DFT results

PBE predicts that monoclinic Au2SiS3 (space group Cc) has an average of the 4 shortest interatomic distances from the Si site of 2.167 angstrom.